formula, symmetry, method, atomic volume [A^3/atom]
MgZn3W4N8, C2/m, GGA-PBEsol, 9.8
MgBeSi2AsP3, #1, r²SCAN, 19.3
Ba2MoS4, #139, GGA-PBEsol, 24.1
WPd8, I4/mmm, PET-OMAD-S (machine-learned potential), 14.5
Zr3Ti3FeSe2, #157, GGA-PBEsol, 16.9
Hg2TeS, P1, PET-OMAD-S+D3(BJ) (machine-learned potential), 24.6
KZn4Bi3, #166, PET-OMat-S (machine-learned potential), 30.0
W3GaAl3Ge2, #5, PET-OMat-S (machine-learned potential), 15.3